At the r²SCAN+rVV10 level, Fe3Ir (Fm-3m) shows a density of states within about 0.4 eV of the Fermi level of 0.435 states/eV per atom, a spin polarisation near the Fermi level of -23.89 % and a largest spin moment on one atom of 3.066 μB.

According to HSEsol, substitutional Cd on the Mg site in monoclinic Ag₂Au₅Mg (No. 12) (1 in every 4 substituted) has a density of states within about 0.4 eV of the Fermi level of 0.232 states/eV per atom.

At the LDA (VWN) level, L12 Ni₃Si shows a density of states within about 0.4 eV of the Fermi level of 0.629 states/eV per atom.

At the r2SCAN level, monoclinic WTa₆C₇ (No. 12) shows a density of states within about 0.4 eV of the Fermi level of 0.334 states/eV per atom.